Calculations on Cr1 Mo1 Rh2 (space group I4/mmm) with r²SCAN yield a wavelength (dip in reflectance) of 670 nm and a reflectance (dip in reflectance) of 61 %.